Computed values

Formula; Symmetry; Case; Method; Remark; Result
HfO2; Pca21; cleavage along the (010) plane, polar orthorhombic structure, axes b < c < a, cut between atomic planes 0.71 Å apart, with O outermost on both sides; DFT (r2SCAN); -; "decohesion energy without relaxation at a separation of 0.15 Å beyond the equilibrium interplanar spacing 0.246 J/m2; decohesion energy without relaxation at a separation of 0.3 Å beyond the equilibrium interplanar spacing 0.803 J/m2; decohesion energy without relaxation at a separation of 0.45 Å beyond the equilibrium interplanar spacing 1.482 J/m2; decohesion energy without relaxation at a separation of 0.6 Å beyond the equilibrium interplanar spacing 2.174 J/m2; decohesion energy without relaxation at a separation of 0.8 Å beyond the equilibrium interplanar spacing 3.018 J/m2; decohesion energy without relaxation at a separation of 1.05 Å beyond the equilibrium interplanar spacing 3.873 J/m2"
rs-GaN with 6.25 cation% Zn and 2.08 cation% W; -; stress-free, Ga44Zn3WN48 SQS supercell, one configuration; r2SCAN+rVV10; this method missed its lab check; energy difference from the wurtzite phase, E − E_wurtzite 817.8 meV per formula unit
Cu(100) (clean surface); -; ordered monolayer of the phosphonic acid C11H26NO3P (R-PO(OH)2 → RPO3H* + ½ H2, R = 11-aminoundecyl), areal density 5.26 nm⁻², 2-molecule supercell; r2SCAN+rVV10 on rev-vdW-DF2 geometries; not checked against measurements; WF of the uncoated surface 4.66 eV
bixbyite In2O3; Ia-3; (Sn_{In}–V_{O}) defect complex, In sublattice position coordinated by 6 O atoms, mean separation 2.19 Å, total spin magnetization 0 μB (charge state +3), 1 μB (charge state +2); DD-r2SCAN; "one charge is never the lowest (negative U); the pair isn't bound at some charges; the host also self-traps holes; from an extrapolated curve; such barriers missed their lab check, and real ones can be far lower"; Marcus barrier height for hole trapping at the defect with charge +2 1.64 eV
InGaZnO4 (R3m) with S on 1.56% of the O sites (7.7×10²⁰ cm⁻³); -; crystal with Ga and Zn in separate layers, periodic array of neutral dopants, site beside 1 Ga and 3 Zn, at the undoped r2SCAN lattice, site symmetry 3m, no spin-orbit coupling; LAK on r2SCAN geometries; "not checked against measurements; another form is close in energy, and other methods may prefer it"; impurity potential seen by electrons 1.09 eV from EC at a crystal momentum transfer of 0.60 Å⁻¹ (rms matrix element × V_cell) 21 eV Å³
O-on-N substitution close to the Al2O3/GaN(0001) heterointerface; -; 3.5 Å into the GaN from interface 2, the N face, (000-1), of GaN against Al2O3, at a site bonded to 4 Ga, Fermi level at the VBM of GaN, against O2 molecules and N2 molecules; hybrid DFT (HSE06); "one site in one model; not checked against measurements"; formation energy, charge state +1 -4.19 eV
3C-SiC; F-43m; Au on Si's site, 3C polytype, charge -1, spin 1, about C3v symmetry; hybrid DFT (HSE06); the ground state is unsure; "summed spin population Σρ(Au) 0.43 electrons; summed spin population Σρ(C) 1.38 electrons; summed spin population Σρ(Si) 0.20 electrons"
adsorbate-free Ta (110) facet; -; "Si atom (in ClSi; bonded to Cl, and to 4 Ta of the surface) of reacted SiHCl3 (split into ClSi (on Ta), H (on Ta) and 2 × Cl (on Ta)), θ = 0.81 nm⁻²"; r2SCAN ΔSCF on r2SCAN+rVV10 geometries; "not checked against measurements; other products may be lower"; "ΔBE(Si 2p3/2) vs. Si bonded to H and 3 Cl in SiHCl3(g) (adsorbate-free surface work function added) -5.77 eV; initial-state part of the Si 2p3/2 shift (relative to Si bonded to H and 3 Cl in gaseous SiHCl3, after adding the adsorbate-free surface's work function) -2.11 eV; final-state (screening) part of the Si 2p3/2 shift (relative to Si bonded to H and 3 Cl in gaseous SiHCl3, after adding the adsorbate-free surface's work function) -3.66 eV"
Si(OEt)4 adsorbed on bare hexagonal La2O3(0001); -; associative (non-dissociative) adsorption at 0.83 nm⁻²; ωB97M-V//r2SCAN+rVV10; not checked against measurements; E_ads (negative for stable adsorption) -2.59 eV
β-Ga2O3; C2/m; (Al_{Ga}–Ca_{Ga}) defect complex, charge 0, spin 1/2, on the Ga site with 6 O at a mean 2.00 Å and the Ga site with 6 O at a mean 2.00 Å, about C1 symmetry, nucleus: Ga with 4 O at 1.81 to 1.92 Å, 1.92 Å from the atom with the most spin; r2SCAN on HSE06 geometries; "the isotropic part lacks core polarization; in a test radical the isotropic part was over 25% off the all-electron value"; "isotropic hyperfine parameter a(⁶⁹Ga) -69.8 MHz; ⁶⁹Ga anisotropic hyperfine parameter b (A∥ = a + 2b) 1.57 MHz"
Ge; Fd-3m; ordered alloy with Be substituting for 1 of 16 Ge atoms, neutral Ge15Be supercell, space group F-43m, (111)[11-2] shear, all other stress components relaxed; DFT (r2SCAN); -; "relative volume change at 21% shear strain -0.7 %; relative volume change at 24.5% shear strain -1.1 %; relative volume change at 28% shear strain -1.4 %; relative volume change at 31.5% shear strain -1.9 %; relative volume change at 35% shear strain -2.5 %; relative volume change at 38.5% shear strain -3.2 %"
GaP; F-43m; Ga-site As at a perfect 60° dislocation with Ga core, Burgers vector 1/2⟨110⟩, line along ⟨110⟩, glide plane (111), core structure: glide set, with a 5/7 ring and a single period, one defect per 15.4 Å of line; DFT (r2SCAN); -; "dNN(As), bulk, q = +1 2.44 Å; Löwdin atomic charge on As in the bulk (q = +1) 0.32 e; local magnetic moment of As in the bulk host, charge state +1 (Hirshfeld partitioning) 0.10 μB"
diamond cubic Si; Fd-3m; Te on Si's site next to Te on Si's site, net spin 0 μB at charge +2 and 1 μB at charge +1; HSE06 + one-dimensional multiphonon theory; "it has rearranged away from the named sites; from an extrapolated curve; other routes probably dominate; such values missed their lab check badly, and real capture can be far faster"; "direct non-radiative multiphonon capture cross-section for electrons at 300 K, defect initially in charge state +2 3.8e-20 cm²; direct non-radiative multiphonon capture cross-section for electrons at 150 K, defect initially in charge state +2 2.2e-22 cm²; direct non-radiative multiphonon capture cross-section for electrons at 450 K, defect initially in charge state +2 1e-18 cm²; nonradiative electron capture coefficient at 300 K, direct multiphonon emission, for a center initially in charge state +2 7.8e-13 cm³/s; Ea of the electron capture cross section around 300 K, defect initially in charge state +2 0.21 eV"
amorphous In-Ga-Zn oxide (In:Ga:Zn = 2:3:1); -; "O atom (of a hydroxyl; neighbours Ga at 2.10 Å (which has 6 O), In at 2.29 Å (6 O), Zn at 2.32 Å (5 O); H at 0.989 Å; 0.99 Å from the defect) at interstitial H (charge +1; as a hydroxyl; nearest metals Ga at 2.5 Å, Zn at 2.6 Å, Zn at 2.8 Å, In at 2.9 Å and In at 2.9 Å), 1 eV broadening, energy scale calibrated to ZnO's measured peak"; r2SCAN with a full core hole; "not checked against measurements; a learned potential made the glass"; "O K-edge XAS peak cross-section (1st of 2 peaks) 1.07 Mb; O K-edge XAS peak cross-section (peak 2 of 2) 1.38 Mb"
α-cristobalite SiO2(101) at a single-silanol coverage of 4.9 groups/nm²; -; etch step (*O)SiF(CH3)2 + HCl(g) → *OH + SiClF(CH3)2(g) (HCl breaking the last Si-O back bond), simulation box with 1.63 nm² in-plane area; r2SCAN+rVV10; -; "HOMO level of the slab before the etch step (E_vac = 0) -7.69 eV; slab LUMO energy vs. vacuum before the reaction step -1.24 eV; change in outward dipole moment per cell from the initial surface to the transition state -0.35 e Å"
adsorbate-free W (110) facet; -; "C atom (bonded to H and 2 C, and to 2 W of the surface; C-C 1.44 to 1.46 Å, C-surface W 2.54 to 2.62 Å) of intact adsorbed benzotriazole, θ = 0.88 nm⁻²"; RPBE ΔSCF on r2SCAN+rVV10 geometries; its lab check passed, but had no case like this; BE(C 1s) relative to the Fermi edge with single-line experimental calibration 284.58 eV
Sb2Te3; -; Te primary knock-on atom (PKA), tetradymite structure, PKA bonded to 3 Sb, 140-atom supercell at 0 K, r2SCAN+rVV10 lattice constants, recoil direction [-1 0.34 0.66 -0.45], 100° off the nearest bond direction, impact parameter 1.7 Å to the Te atom 3.5 Å ahead, single trajectory at a PKA energy of 22.6 eV; r2SCAN molecular dynamics; an atom ends near the limit at which its site counts as vacant; "number of surviving Sb vacancies 1; number of surviving Te vacancies 0.00"
intermediate in the aqueous cleavage of the Si-O bond of Si(OH)2-O in the ring Si(OH)2O(SiH2O) (a cluster model of strained SiO2) by OH⁻ with N(CH3)4⁺; -; "3 further explicit waters, etchant at 1 mol/L, its parts already together, associative path; at this point: adduct"; B3LYP-D4/C-PCM; -; d(Si–O) for the bond to the leaving group 1.920 Å
gaseous Cu(MeCp)2⁻; -; singlet, anion of: bis(methylcyclopentadienyl)copper; ωB97X-D3(BJ); -; "Cu partial atomic charge (Hirshfeld) 0.40 e; least positive Hirshfeld charge on one methylcyclopentadienyl ligand -0.71 e; most positive Hirshfeld charge on one methylcyclopentadienyl ligand -0.70 e"
first transition state in the aqueous oxidation of the Si-As bond of SiH2(OH)-AsH2 (a cluster model of arsenic-doped silicon) by peracetic acid with HF; -; "3 further explicit waters, etchant at 1 mol/L, its parts already together, multistep oxidation; at this point: Si-O forms and H transfer"; B3LYP-D4/C-PCM; -; "d(Si–As) for the bond to the leaving group 2.435 Å; imag. freq. (abs. value) 161 1/cm; Si···O distance for the bond being formed 2.167 Å; bond angle between the attacking and departing groups 174 deg"
p(2×2)-O/Ir(111) (0.25 ML, fcc hollow); -; "C atom (bonded to H, 2 C and Co; one of 5 alike) of intact adsorbed CoCp(CO)2, θ = 0.98 nm⁻²"; r2SCAN on r2SCAN+rVV10 geometries; "at best metastable, as a reacted form is lower; a bond of the surface opens"; "net Bader charge of the carbon atom in the ground state -0.09 e; spread of the C 1s initial-state shifts across like atoms (highest minus lowest) 0.12 eV"
Bi3SbTe6; R-3m; point defect As_{i}, chemically ordered alloy, elemental reservoirs (Δμi = 0 for all species); rev-vdW-DF2 with HSE06 band edges; "a lower state may be missing; not checked against measurements"; "defect formation energy E^f for a mid-gap Fermi level 1.56 eV; defect charge state q (EF at midgap) 3 e"
amorphous Ga-Zn oxide (Ga:Zn = 1:1); -; Zn atom (bonded to 4 O at 1.94 to 2.01 Å) (the higher in coupling of 2 such), defect-free, quenched sample 8; DFT (r2SCAN); "such values missed their lab check; a learned potential made the glass"; "⁶⁷Zn quadrupolar coupling constant C_Q -8.3 MHz; quadrupole asymmetry parameter η 0.87"
a free-standing (001) film of 6 cation layers cut from polar orthorhombic (Pca21) Hf0.5Zr0.5O2; -; polar axis c, Hf and Zr in alternate planes, 1×2 cell, with 2 × (OH⁻ added on the positive face and H⁺ added on the negative face), doped with 2 In for Hf and 1 O vacancy per 53 Å² cell, dopants in the outermost cation layer at the polarization's positive face; one-shot HSE06 on r2SCAN+rVV10 orbitals and geometries; "not checked against measurements; includes a lasting rearrangement of the host; sensitive to the arrangement of H; the k-mesh can miss a band edge"; "ionization potential (IP) on the positive-polarization side 8.17 eV; IP (P⁻ surface) 6.52 eV; electron affinity of the positive polar surface 3.67 eV; χ (P⁻ surface) 2.02 eV; calculated energy gap (counting any surface states) 4.50 eV"
AlCl2* + CuCl* -> AlCl3* + Cu* on Al/Cu-terminated θ CuAl2 (101); -; -; harmonic transition-state theory on r2SCAN+rVV10//rev-vdW-DF2; "the same calculation in rev-vdW-DF2 missed its lab check on barriers; only an estimate, as no saddle converged"; "common logarithm of the rate constant of the forward reaction in s⁻¹ per site, at 200 °C and unit coverages 7.8; common logarithm of the rate constant of the forward reaction in s⁻¹ per site, at 300 °C and unit coverages 8.7; common logarithm of the rate constant of the forward reaction in s⁻¹ per site, at 400 °C and unit coverages 9.2; lg(k_rev/s⁻¹) at 300 °C, site-normalised, unit coverages 7.1"
ferroelectric o-phase (Pca21) ZrO2 (001) layer between two grounded Mo (110) contacts; -; 8 cation planes thick, bcc Mo strained to fit the film, abrupt single-domain model, polarization counted from cubic fluorite, with 1/2 O added and 1/2 H added for each outermost cation at its top interface, polarized away from the top interface; TASK on r2SCAN+rVV10 geometries; not checked against measurements; Ez in the film (+z along the out-of-plane polarization) 0.6 MV/cm
shorted thin-film capacitor of wurtzite-structured Ga0.67Sc0.33N(0001) with Zr-terminated ZrN(111) as top and bottom electrodes; -; 8 cation layers thick, ordered alloy with zigzag minority-cation chains, rock-salt ZrN strained to match the film, single domain; PBEsol with a finer k-mesh on r2SCAN+rVV10 geometries; "the same calculation in r2SCAN+rVV10 missed its lab check; an interface reacted; carriers spilled into the film in r2SCAN+rVV10, so barriers and fields reflect a pinned band edge, not the interface; includes any change in the interface's bonding"; change in the interfacial barrier EC − EF on ferroelectric switching (P away from minus toward the electrode) -1.10 eV
amorphous phase of In-Ga-Zn-O with 3:1:2 cation stoichiometry; -; "O atom (bonded to 3 In and 1 Zn; 2.71 Å from the defect) at an O vacancy with one H 2.1 Å away (charge -1; as H on metal; the missing O was bonded to 3 In; the metals nearest to the vacant site are In at 1.8 Å, In at 2.1 Å, In at 2.5 Å, In at 3.7 Å and In at 3.7 Å)"; DFT (r2SCAN); "not checked against measurements; a learned potential made the glass; the structure isn't a minimum in HSE06; it may ionize in a larger cell; metals trap two of the electrons, and in HSE06 such forms are almost never as stable as charge +1; without the cell's charged background, about 0.2 eV higher per unit of positive charge; with the core hole its sign may differ"; "initial-state O 1s binding energy relative to the average for oxygen in the defect-free film -0.14 eV; initial-state O 1s core-level binding energy shift relative to the same atom in the defect-free structure 0.09 eV"
Hf(N(CH3)2)2CpN adsorbed on Hf/N-terminated HfN(100); -; -; RPBE//rev-vdW-DF2; the same calculation in rev-vdW-DF2 missed its lab check; ΔE_form (ref. Hf(s), CH4(g), NH3(g), H2(g)) 8.61 eV
vitreous GeS2; -; one Kr atom, in the limiting constriction of one cell, whose centre lies 1.85 Å from the nearest atom of the undistorted network, shortest contact 3.29 Å for Kr···S; transition-state theory on r2SCAN+rVV10; "not checked against measurements; a learned potential made the glass; uncertain by an order of magnitude or more; a real film may be far more permeable"; "log₁₀ gas permeability in mol·m/(m²·s·Pa), that cell, dilute limit, 25 °C -25.4; log₁₀ gas permeability in mol·m/(m²·s·Pa), that cell, dilute limit, 200 °C -21.2; log₁₀ gas permeability in mol·m/(m²·s·Pa), that cell, dilute limit, 400 °C -19.0"
Cu2O; Pn-3m; vacancy of O next to interstitial H, charge -1, C2v symmetry, local vibrational mode: the highest of 2; HSE06 at r2SCAN's lattice; -; vibrational wavenumber in the harmonic approximation using a cell with 72 sites and a single k point 1336 1/cm
Al adsorbed on free-standing single-layer SnO; -; -; hybrid DFT (HSE06); -; "lowest-energy charge state for a mid-gap Fermi level 0.00 e; maximum stable defect charge q_max 1 e; q_min (stable charge states) -1 e"